Relaxed structures from a DFT study of interstitial O near the interface of Al2SiO5 on GaN(0001)

They can include metastable forms and reference structures, such as a clean host or a free molecule. Learned potentials proposed many of the starting structures, and made any amorphous part.

A periodic cell (Al60Ga150H8N150O153Si30, charge +2, net moment 2 μB), relaxed in HSE06:
551
Lattice="11.037 11.47 0 -11.92 11.47 0 0.5053 -0.5656 23.5528" pbc="T T T"
N 7.236 8.611 0.047
N -10.485 10.135 0.045
N 0.993 10.146 0.045
N -8.334 12.398 0.048
N 3.144 12.402 0.031
N 0.467 1.667 0.076
N 2.694 3.97 0.123
N -3.409 5.555 0.084
N -1.197 7.852 0.07
N -4.243 8.604 0.052
N -2.1 10.875 0.081
N 9.375 10.875 0.075
N 0.026 13.139 0.061
N 2.253 15.437 0.091
N -3.845 17.026 0.081
N -1.637 19.32 0.07
Ga 3.637 7.55 0.519
Ga -3.459 12.199 0.491
Ga 8.011 12.199 0.489
Ga -6.525 12.966 0.479
Ga 4.939 12.969 0.493
Ga -4.339 15.205 0.54
Ga 7.124 15.206 0.542
Ga 3.195 19.004 0.528
Ga -0.806 3.014 0.627
Ga 1.401 5.325 0.597
Ga -1.613 6.014 0.606
Ga -4.789 6.827 0.625
Ga -5.629 9.833 0.557
Ga 5.848 9.842 0.553
Ga -8.661 10.544 0.577
Ga 2.816 10.566 0.585
Ga -1.234 14.478 0.641
Ga -7.39 15.998 0.551
Ga 4.064 15.986 0.579
Ga 0.977 16.769 0.628
Ga -2.044 17.479 0.611
Ga -5.219 18.304 0.616
Ga 0.58 8.348 0.652
Ga -2.546 9.087 0.721
Ga -11.817 11.37 0.703
Ga -0.335 11.389 0.714
Ga -9.683 13.656 0.687
Ga 1.799 13.668 0.688
Ga 0.144 19.8 0.657
Ga -2.985 20.554 0.718
N -3.883 3.743 2.516
N -7.864 7.561 2.532
N 3.617 7.573 2.526
N -5.633 9.883 2.53
N 5.848 9.888 2.524
N -8.724 10.609 2.546
N -3.449 12.161 2.48
N 8.03 12.163 2.479
N -6.511 12.919 2.467
N 4.954 12.919 2.477
N -4.322 15.213 2.516
N -7.387 15.984 2.545
N -0.802 2.992 2.58
N 1.412 5.322 2.571
N -1.655 6.044 2.571
N -4.758 6.812 2.584
N 0.557 8.346 2.588
N -2.534 9.103 2.64
N 2.756 10.626 2.551
N -0.349 11.386 2.632
N 1.848 13.666 2.613
N -1.233 14.454 2.59
N 4.066 15.969 2.552
N 0.984 16.768 2.581
N -2.095 17.512 2.571
N -5.191 18.287 2.578
N 0.12 19.805 2.593
N -2.972 20.573 2.637
N -0.791 22.841 2.625
N -9.626 13.675 2.657
Ga 2.759 4.048 3.002
Ga 4.955 6.317 3.147
Ga -8.242 12.365 3.142
Ga -6.076 14.695 3.145
Ga 0.48 1.692 3.193
Ga -0.349 4.772 3.196
Ga -3.439 5.528 3.174
Ga -6.535 6.286 3.164
Ga 1.886 7.094 3.211
Ga -1.208 7.823 3.225
Ga -4.324 8.593 3.2
Ga 7.156 8.604 3.192
Ga -7.395 9.33 3.169
Ga 4.081 9.356 3.165
Ga -10.476 10.111 3.231
Ga 1.003 10.131 3.226
Ga -2.127 10.901 3.219
Ga 9.341 10.897 3.217
Ga -5.196 11.653 3.165
Ga 6.271 11.664 3.163
Ga 3.201 12.403 3.19
Ga 0.086 13.177 3.243
Ga -3.006 13.939 3.166
Ga 8.455 13.941 3.168
Ga 5.387 14.701 3.156
Ga 2.307 15.47 3.189
Ga -0.777 16.239 3.208
Ga -3.871 16.999 3.173
Ga 1.443 18.53 3.228
Ga -1.647 19.287 3.227
O 2.763 4.076 5.041
N -2.547 2.466 5.133
N -3.425 5.522 5.137
N -6.528 6.287 5.126
N 4.943 6.311 5.114
N 7.156 8.604 5.147
N -7.406 9.35 5.14
N 4.073 9.364 5.134
N -5.206 11.655 5.136
N 6.282 11.659 5.128
N -8.272 12.395 5.117
N -3.004 13.933 5.127
N -6.108 14.696 5.121
N 5.394 14.701 5.117
N 2.301 15.46 5.149
N -3.88 16.992 5.136
N 0.526 1.701 5.158
N -0.318 4.748 5.155
N 1.879 7.082 5.163
N -1.206 7.826 5.175
N -4.321 8.593 5.155
N -10.489 10.126 5.188
N 0.99 10.133 5.175
N -2.115 10.89 5.167
N 9.367 10.896 5.167
N 3.19 12.408 5.15
N 0.094 13.17 5.19
N -0.78 16.23 5.155
N 1.427 18.533 5.176
N -1.654 19.3 5.176
Ga 2.315 2.218 5.447
Ga 0.089 -0.104 5.827
Ga -0.798 2.973 5.792
Ga -3.886 3.737 5.759
Ga 4.603 4.561 5.769
Ga 1.373 5.362 5.794
Ga -1.67 6.041 5.772
Ga -4.771 6.798 5.761
Ga 6.725 6.818 5.753
Ga -7.834 7.556 5.787
Ga 3.65 7.597 5.792
Ga 0.548 8.371 5.816
Ga -2.555 9.101 5.789
Ga 8.925 9.099 5.785
Ga -5.647 9.86 5.786
Ga 5.831 9.877 5.781
Ga -8.722 10.598 5.818
Ga 2.755 10.633 5.813
Ga -0.349 11.39 5.823
Ga -3.434 12.159 5.786
Ga 8.038 12.16 5.793
Ga -6.525 12.916 5.787
Ga 4.949 12.929 5.772
Ga 1.868 13.683 5.804
Ga -1.234 14.45 5.781
Ga -4.314 15.205 5.763
Ga 4.067 15.977 5.763
Ga 0.989 16.738 5.788
Ga -2.102 17.504 5.77
Ga 0.113 19.803 5.824
N 2.434 2.702 7.34
N -0.779 2.96 7.748
N -3.884 3.733 7.713
N 4.553 4.572 7.701
N 1.417 5.356 7.719
N -1.64 6.027 7.714
N -4.772 6.791 7.713
N 6.72 6.807 7.702
N -7.832 7.521 7.733
N 3.646 7.58 7.737
N -2.549 9.091 7.743
N 8.916 9.069 7.739
N -5.654 9.86 7.743
N 5.825 9.872 7.736
N -3.42 12.156 7.735
N 8.053 12.153 7.747
N -6.558 12.916 7.742
N 4.938 12.93 7.721
N -1.233 14.446 7.73
N -4.337 15.192 7.716
N 4.059 15.967 7.716
N 0.988 16.733 7.734
N -2.096 17.496 7.712
N 0.553 8.39 7.767
N -8.72 10.526 7.789
N 2.743 10.622 7.778
N 11.076 11.304 7.797
N -0.359 11.384 7.786
N 1.858 13.673 7.774
N 0.12 19.808 7.778
N -9.731 13.209 8.111
Ga -3.428 5.53 8.304
Ga -5.173 11.649 8.347
Ga 6.264 11.668 8.345
Ga -3.87 16.996 8.303
Ga -2.581 2.477 8.382
Ga 2.826 4.309 8.44
Ga -0.331 4.755 8.374
Ga -6.527 6.252 8.396
Ga 4.984 6.345 8.405
Ga 1.877 7.141 8.394
Ga -1.209 7.824 8.357
Ga -4.319 8.57 8.359
Ga 7.148 8.582 8.358
Ga -7.386 9.248 8.434
Ga 4.069 9.351 8.425
Ga 9.297 10.818 8.436
Ga -2.125 10.865 8.42
Ga 3.195 12.399 8.407
Ga 0.077 13.173 8.389
Ga -2.985 13.942 8.373
Ga -6.102 14.71 8.38
Ga 5.372 14.712 8.361
Ga 2.307 15.469 8.388
Ga -0.771 16.222 8.353
Ga 1.444 18.506 8.385
Ga -1.654 19.276 8.359
Ga 0.259 1.565 8.537
Ga -10.499 10.098 8.489
Ga 0.984 10.163 8.471
Ga -8.111 12.145 8.561
N -3.402 5.538 10.227
N -3.856 17.009 10.226
N -2.539 2.484 10.339
N 2.735 4.001 10.334
N -0.311 4.74 10.312
N 1.888 7.05 10.317
N -1.17 7.805 10.289
N -4.334 8.56 10.298
N 7.13 8.56 10.294
N -5.206 11.69 10.265
N 6.264 11.692 10.266
N -2.976 13.957 10.33
N -6.118 14.725 10.317
N 5.369 14.729 10.306
N -0.758 16.219 10.301
N 1.45 18.511 10.316
N -1.623 19.273 10.294
N 0.456 1.667 10.433
N 4.932 6.254 10.354
N -7.402 9.272 10.385
N 4.064 9.296 10.374
N 9.297 10.842 10.416
N -2.169 10.855 10.396
N 3.195 12.383 10.376
N 0.058 13.161 10.35
N 2.295 15.47 10.355
N 4.501 17.712 10.352
N -10.504 10.157 10.5
N 0.975 10.171 10.481
N -8.254 12.334 10.466
Ga -2.095 17.498 10.848
Ga 2.279 2.177 10.867
Ga -3.893 3.793 10.859
Ga -1.653 6.038 10.852
Ga -4.76 6.768 10.884
Ga 6.718 6.772 10.893
Ga 0.572 8.328 10.947
Ga -5.629 9.871 10.906
Ga 5.837 9.88 10.898
Ga 4.958 12.933 10.94
Ga 1.841 13.671 10.884
Ga -4.321 15.258 10.857
Ga 0.13 19.767 10.945
Ga -0.812 3.012 11.031
Ga 1.415 5.306 10.983
Ga -2.567 9.016 10.995
Ga 8.894 8.997 11.006
Ga -0.436 11.41 11.047
Ga -3.475 12.18 10.966
Ga 7.985 12.175 10.975
Ga -6.486 12.924 10.988
Ga -1.222 14.472 10.977
Ga 4.051 15.965 11.046
Ga 0.984 16.759 10.962
Ga 4.507 4.506 11.067
Ga 3.631 7.525 11.111
Ga 2.81 10.593 11.114
Ga 11.025 11.36 11.109
Ga 3.195 18.961 11.111
Ga -8.666 10.526 11.173
H -2.441 8.658 12.478
H -2.92 20.098 12.488
O 6.022 10.341 12.603
O -5.466 10.382 12.602
O 2.225 2.103 12.727
O -3.903 3.825 12.704
O -1.685 5.67 12.689
O -4.626 6.398 12.666
O 0.947 8.177 12.748
O 1.788 13.558 12.741
O -4.35 15.299 12.701
O -2.133 17.138 12.689
O -5.082 17.867 12.673
O 0.511 19.65 12.746
O -3.569 12.56 12.829
O 7.907 12.554 12.837
O -6.454 13.3 12.823
O 5.016 13.288 12.796
O -0.395 0.364 12.933
O -0.386 3.159 12.907
O 4.142 4.154 12.913
O 1.17 5.445 12.867
O 3.548 7.051 12.874
O -8.172 10.337 12.918
O 3.296 10.428 12.877
O -0.836 11.847 12.895
O -0.82 14.626 12.876
O 3.714 15.619 12.914
O 0.729 16.916 12.858
O 3.115 18.508 12.881
Al -4.791 13.737 13.432
Al 6.669 13.73 13.421
Al 0.616 1.779 13.526
Al -0.359 4.835 13.516
Al -3.281 5.427 13.507
Al 0.172 13.249 13.514
Al -0.794 16.297 13.493
Al -3.726 16.901 13.506
Al -8.065 13.696 13.607
Al 3.42 13.706 13.6
Al 2.148 6.642 13.797
Al 1.712 18.096 13.796
Al -2.414 11.652 13.883
Al 9.052 11.654 13.906
O -3.337 10.089 13.998
O 8.144 10.087 14.011
Si -5.024 10.082 14.086
Si 6.457 10.07 14.092
Si 0.549 8.814 14.18
Si 0.106 20.267 14.182
Al -5.124 7.036 14.265
Al 6.349 7.033 14.279
Si 4.269 4.751 14.449
O 1.333 10.194 14.438
Si -8.615 10.757 14.393
Si 2.867 10.79 14.372
Si 3.84 16.224 14.445
O -0.987 8.87 14.473
O -10.156 10.18 14.459
O -1.431 20.318 14.466
O -3.353 7.028 14.609
O -5.536 8.645 14.58
O 5.943 8.641 14.607
O -8.477 12.33 14.601
O 3.012 12.358 14.631
O -3.8 18.496 14.613
O 5.554 5.586 14.829
Al -2.647 8.628 14.845
O 5.124 17.062 14.825
O -2.663 4.476 14.857
Al 8.832 8.622 14.851
O -3.138 15.948 14.864
O 2.949 5.504 15.102
O 1.162 7.538 15.071
O -4.788 13.874 15.1
O 6.691 13.877 15.091
O -7.843 14.707 15.132
O 3.657 14.712 15.132
O 2.516 16.969 15.103
O 0.718 18.99 15.069
O 0.802 1.739 15.194
O -5.439 11.175 15.166
O 6.045 11.179 15.156
O 0.341 13.197 15.185
O -0.266 5.263 15.281
O -0.72 16.718 15.267
O -2.2 12.227 15.458
O 9.293 12.234 15.474
O 3.558 10.282 15.83
O -7.923 10.277 15.854
Si -1.695 4.769 16.043
Si -2.147 16.23 16.032
Al 0.11 6.772 16.435
O -2.876 9.231 16.41
O 8.621 9.233 16.416
Al -0.335 18.227 16.433
Al 1.086 0.852 16.584
Al 5.179 11.096 16.641
Al 0.646 12.323 16.577
Si -5.23 13.909 16.592
Si 6.25 13.911 16.584
Al -6.301 11.097 16.654
Al 3.218 13.874 16.749
O -6.6 12.996 16.841
O 4.887 12.99 16.837
Al -8.27 13.887 16.769
O -1.358 3.396 16.885
O -10.694 10.608 16.897
O 0.786 10.605 16.88
O -1.813 14.848 16.863
O 1.775 3.523 17.001
Al 2.78 5.054 16.978
O -1.781 6.129 16.955
Al -2.421 12.821 17.009
Al 9.06 12.815 17.028
O 1.324 14.986 16.979
Al 2.335 16.511 16.971
O -2.219 17.587 16.954
O -5.303 15.359 17.238
O 6.17 15.36 17.231
O -9.206 12.468 17.299
O 2.272 12.465 17.297
O 1.471 6.199 17.422
O -0.306 8.177 17.382
Al -8.813 10.649 17.399
Al 2.667 10.649 17.379
O 1.028 17.658 17.421
O -0.744 19.639 17.378
O -4.131 13.082 17.545
O 7.352 13.089 17.542
Al 0.239 3.255 17.73
O 4.022 3.903 17.747
O 3.897 6.618 17.698
O 6.712 6.781 17.748
Al -0.211 14.721 17.708
O 3.572 15.359 17.743
O 3.453 18.084 17.705
O -4.769 6.782 17.756
Si -3.329 9.702 17.828
Si 8.152 9.7 17.831
O -4.94 10.136 17.771
O 6.544 10.135 17.764
O -0.165 1.399 17.89
O -0.61 12.867 17.878
Si 0.407 9.443 17.963
Si -0.036 20.904 17.968
Al -3.045 6.741 18.229
O -9.445 9.061 18.192
O 2.036 9.068 18.186
O -7.257 10.812 18.216
O 4.223 10.806 18.199
O -2.54 11.187 18.222
O 8.94 11.189 18.229
Al -3.483 18.206 18.228
Al 2.421 7.341 18.448
Si -6.161 6.898 18.538
Si 5.322 6.905 18.53
Al 1.974 18.799 18.452
Al -6.35 15.562 18.603
Al 5.12 15.556 18.599
O -3.024 8.448 18.817
O 8.453 8.445 18.819
O -0.149 4.095 19.205
Al -6.033 10.061 19.219
Al 5.447 10.068 19.212
O -0.219 10.207 19.203
Al -1.162 11.624 19.247
O -0.602 15.574 19.169
O -0.666 21.665 19.209
O -2.636 5.316 19.269
O -6.513 8.304 19.293
O 4.968 8.31 19.282
Al 10.32 11.617 19.256
O -3.084 16.786 19.274
Al -4.379 13.202 19.399
Al 7.094 13.202 19.396
O -2.316 2.548 19.477
O -2.757 14.021 19.473
O 5.379 5.592 19.559
O 5.755 14.291 19.648
O 4.933 17.053 19.561
Si -1.717 4.095 19.674
O -5.728 14.289 19.654
Si -2.154 15.567 19.667
O 2.073 6.96 20.046
O -4.813 11.552 19.98
O 6.656 11.55 19.968
O 1.628 18.441 20.058
O -0.788 0.906 20.905
O -1.232 12.375 20.899
O -6.124 10.023 21.08
O 5.347 10.03 21.077
O 1.422 2.572 21.332
O -1.365 3.827 21.305
O 2.325 4.733 21.334
O -2.087 7.298 21.313
O -10.177 11.102 21.322
O 1.306 11.103 21.311
O 0.977 14.044 21.317
O -1.793 15.295 21.296
O 1.881 16.2 21.317
O -2.528 18.777 21.314
O -5.127 7.489 21.357
O 6.35 7.501 21.354
O 2.92 9.035 21.374
O -8.548 9.05 21.377
O -3.439 9.842 21.356
O 8.035 9.855 21.351
O 7.213 13.441 21.351
O -4.259 13.455 21.351
O -7.313 14.103 21.44
O 4.166 14.092 21.423
Al -2.049 2.148 21.524
Al -5.817 5.87 21.511
Al 5.663 5.883 21.499
O 0.304 6.041 21.484
Si 2.407 6.367 21.496
O 4.045 6.684 21.515
Al -6.868 8.432 21.519
Al 4.606 8.442 21.523
O 0.228 8.657 21.464
Si -4.718 10.793 21.478
Si 6.752 10.803 21.476
Al -2.481 13.62 21.524
Si -5.678 14.412 21.508
Si 5.795 14.407 21.514
O 6.253 15.948 21.51
O -5.233 15.956 21.511
O -0.144 17.505 21.485
Si 1.968 17.828 21.5
O 3.604 18.149 21.514
O -0.209 20.122 21.464
Al 0.457 4.24 21.556
Al 0.023 15.706 21.578
Al -3.55 8.128 21.703
Al 7.929 8.139 21.697
Al 0.83 0.995 21.764
Al 3.047 3.215 21.813
Si -9.959 9.591 21.821
Si 1.517 9.598 21.822
Al 0.39 12.466 21.756
Al 2.607 14.681 21.797
Si -0.603 7.324 21.865
Si -1.043 18.79 21.866
H -2.945 5.001 22.618
H -1.592 10.229 22.617
H 9.877 10.228 22.611
H -7.891 11.838 22.582
H 3.597 11.841 22.566
H -3.375 16.472 22.615
N -4.739 11.127 23.252
N 6.734 11.131 23.253
N -2.017 1.935 23.425
N 2.312 6.538 23.375
N -2.453 13.405 23.428
N -5.599 14.164 23.422
N 5.871 14.163 23.422
N 1.872 17.996 23.376
N 0.205 4.179 23.511
N -6.006 5.715 23.537
N 5.475 5.728 23.535
N -6.845 8.739 23.496
N 4.629 8.75 23.495
N -0.229 15.645 23.521
